r²SCAN ΔSCF on r²SCAN+rVV10 geometries run on Ru(0001) with a quarter monolayer of atomic oxygen adsorbed at hcp hollows in a (2×2) arrangement, Ru atom (bonded to 10 C) of intact adsorbed (2,4-dimethylpentadienyl)(ethylcyclopentadienyl)ruthenium, surface coverage 0.99 nm⁻² (remark: its lab check passed, but had no case like this; less sure for a transition metal in a compound) finished: Ru 3d5/2 core-level binding energy relative to EF (calibrated against one experimental peak) = 280.63 eV, Ru 3d5/2 binding energy shift relative to the substrate peak = 0.64 eV, Ru 3d5/2 initial-state shift vs. the substrate line = -0.40 eV, ΔBE_final(Ru 3d5/2) vs. substrate peak = 1.04 eV